Calculated properties

monoclinic hafnium zirconium selenide (HfZrSe4) [C2/m, No. 12], sheared by +2.25% between the [010] and [001] axes
functional: PBE+D3(BJ)
mean nearest-neighbour (NN) spacing: 2.664 Å
shortest Zr–X distance (X in the first shell): 2.676 Å
longest Zr–neighbour distance in the first coordination sphere: 2.694 Å

tetragonal hafnium zirconate [P-4m2, No. 115], -2.25% biaxial strain parallel to (001), zero out-of-plane strain
functional: DFT-PBE
mean nearest-neighbour (NN) spacing: 2.052 Å
shortest O–X distance (X in the first shell): 2.047 Å
longest O–neighbour distance in the first coordination sphere: 2.058 Å

tetragonal magnesium aluminum niobium oxide (Mg4AlNbO8) [I-4, No. 82], sheared by +1.12% between the [001] and [100] axes
functional: DFT-PBE
mean nearest-neighbour (NN) spacing: 1.863 Å
shortest Nb–X distance (X in the first shell): 1.860 Å
longest Nb–neighbour distance in the first coordination sphere: 1.863 Å

rhombohedral lead zirconate titanate 50/50 [R3m, No. 160]
functional: DFT-PBE
mean nearest-neighbour (NN) spacing: 2.067 Å
cell parameter along the c axis: 14.39 Å
minimum distance from Pb to any other atom: 2.472 Å

tetragonal magnesium zinc oxide (MgZnO2) [P-4m2, No. 115], +2% biaxial strain parallel to (001), zero out-of-plane strain
functional: DFT-PBE
mean nearest-neighbour (NN) spacing: 2.019 Å
shortest O–X distance (X in the first shell): 2.013 Å
longest O–neighbour distance in the first coordination sphere: 2.037 Å

ScTaB2 [Pmn21], +1.5% uniaxial strain along [010], other dimensions held
functional: DFT-PBEsol
mean nearest-neighbour (NN) spacing: 2.146 Å
shortest Ta–X distance (X in the first shell): 2.393 Å
longest Ta–neighbour distance in the first coordination sphere: 2.622 Å

monoclinic C5Si3 [Cm, No. 8], in the Ge3C5 lattice
functional: rev-vdW-DF2
mean nearest-neighbour (NN) spacing: 1.620 Å
avg. 1NN shell distance (Si site): 1.965 Å

tetragonal hafnium zirconium nitride (HfZrN2) [P4/mmm, No. 123], ε = +2% along [100], all other strain components zero
functional: DFT (r2SCAN)
mean nearest-neighbour (NN) spacing: 2.276 Å
shortest Hf–X distance (X in the first shell): 2.276 Å
longest Hf–neighbour distance in the first coordination sphere: 2.297 Å